Simulation summary

cubic Bi12Ni4Sr (space group Im-3) by r2SCAN+rVV10 => single-crystal elastic constant C11 123 GPa, single-crystal elastic constant C12 44.2 GPa, single-crystal elastic constant C44 18.2 GPa
monoclinic CoF6LiSr (space group P21/c) by r2SCAN+U => magnetic moment per atom 0.00 Bohr magnetons per atom
monoclinic Pt2YZr (space group P21/m) by r2SCAN => electronic density of states at the Fermi level N(E_F) 0.72 per eV per atom
Hf3NiCu2Zn3 (space group P-62m) by r2SCAN => d_NN(Ni–Zn) 2.47 Å, d_NN(Cu–Zn) 2.55 Å, d_NN(Hf–Ni) 2.70 Å
rhombohedral Ag2CaMg2Sn2 (space group R-3m) by r2SCAN => electron occupation of the 4d subshell per silver atom 9.8, mean energy of the filled silver 4d states measured from the Fermi level -5.38 eV, electron occupation of the 5s subshell per tin atom 1.7, mean energy of the filled tin 5s states measured from the Fermi level -7.51 eV, electron occupation of the 5p subshell per tin atom 4.0, mean energy of the filled tin 5p states measured from the Fermi level -2.34 eV
BaGa2Al2 (space group P4/nmm) by r2SCAN => electron occupation of the 3p subshell per aluminum atom 2.2, mean energy of the filled aluminum 3p states measured from the Fermi level -3.40 eV
triclinic Br6In2MnZn (space group P1) by HSE06 => size of the largest magnetic moment inside any manganese atomic sphere 4.38 μ_B
orthorhombic AlBa3Ge2In (space group Imm2) by r2SCAN => real permittivity ε′ at 633 nm 8.8, ε_2 at 633 nm 15